We ran the study of adsorption in HSE06 (starting from r2SCAN+D4's structures) on the trigonal SbSeBr (0001) surface (P-3m1) and found that its E_ads of H2O (HSE06) is -0.04 eV.